Calculations on KCrO2 (space group R-3m) with r2SCAN+U yield an average net Bader charge per K atom of 0.81 e, an average net Bader charge per Cr atom of 1.82 e and an average net Bader charge per O atom of -1.32 e. With r2SCAN+rVV10, we obtain for ScBiBr₆ (space group C2, no. 5) a volume per atom of 32.8 A^3/atom. With HSE06, we obtain for La₃Te₄Br (space group Pnma, no. 62) a calculated direct gap Eg^dir of 0.48 eV, a calculated energy gap including spin-orbit interaction of 0.28 eV and a calculated direct gap Eg,dir with spin-orbit coupling included of 0.28 eV. Calculations on CaRh5As2 (space group Immm) with r2SCAN yield a Ca 3d partial density of states at the Fermi level per eV per Ca atom of 0.17, a Rh 4d partial density of states at the Fermi level per eV per Rh atom of 0.69, an As 4s partial density of states at the Fermi level per eV per As atom of 0.056 and an As 4p partial density of states at the Fermi level per eV per As atom of 0.23.